DFT results

When monoclinic ScS2 (C2/m, #12) (in the unit cell of LuS2) is calculated with DD-RSH-CAM, the computed smallest direct gap is 3.001 eV.
We ran DFT-HSE06 on trigonal Tl7InS4 (P3m1, #156) and found that its longitudinal speed of sound in a polycrystal is 1.624 km/s, its transverse speed of sound in a polycrystal is 0.900 km/s and its elastic Debye temperature is 93.93 K.
When hexagonal TaNbN2 (P-62m, #189) is calculated with DFT (LDA), the density of states within about 0.4 eV of the Fermi level is 0.121 states/eV per atom.
We ran DFT-r2SCAN on orthorhombic Cu2SnO3 (Imm2, #44) and found that its volume is 13 Å³ per atom.
We ran DFT (LDA) on 1T-niobium ditelluride and found that its density of states within about 0.2 eV of the Fermi level is 0.686 states/eV per atom and its mean Fermi velocity is 4.266 10⁵ m/s.
We ran DFT-HSE06 on tetragonal Zn2OSe (I-42d, #122) and found that its energy of formation is -1.1 eV per atom.
As measured, unstrained CdSiP2 (I-42d) has a refractive index of 3.379 (at 632.8 nm, along c, 300 K). When chalcopyrite cadmium silicon phosphide (under uniaxial strain of +3.6% in the [110] direction) is calculated with r²SCAN+D4, the mean electronic relative permittivity is 9.698 and the long-wavelength refractive index (mean over directions) is 3.114.
We ran rev-vdW-DF2 on trigonal TiSnSe4 (P-3m1, #164) and found that its bulk modulus is 35 GPa.
When cubic ZnTiIrGa (F-43m, #216) is calculated with DFT-PBEsol, the computed smallest direct gap is 0.588 eV.
When trigonal Hf2VSSe5 (P3m1, #156) (in the unit cell of Hf2SnSSe5) is calculated with rVV10, the density of states within about 0.2 eV of the Fermi level is 0.404 states/eV per atom, the spin polarisation near the Fermi level is 76.83 % and the largest spin moment on one atom is 1.412 μB.
We ran DFT-HSE06 on tetragonal Fr2KInH2F4 (I4/mmm, #139) and found that its lowest optical phonon at the zone centre (negative if imaginary) is 42.57 cm⁻¹.
We ran DFT-PBEsol on orthorhombic YSc2In2N5 (Imm2, #44) (remark: without LO-TO splitting) and found that its top optical phonon is 594 cm⁻¹.
We ran DFT-PBEsol on rhombohedral NaLi4NBr2 (R-3m, #166) and found that its elastic Debye temperature is 351.9 K.
When cubic ZrRhCo4 (F-43m, #216) is calculated with r²SCAN+rVV10, the density of states within about 0.2 eV of the Fermi level is 0.819 states/eV per atom, the spin polarisation near the Fermi level is -53.29 % and the largest spin moment on one atom is 1.850 μB.
We ran HSE12 on Ti6Ga2BC (C2/m) and found that its volume is 14 Å³ per atom.
We ran DFT-HSE06 on orthorhombic Fr2ZnTe2 (Ibam, #72) and found that its computed smallest direct gap is 2.571 eV.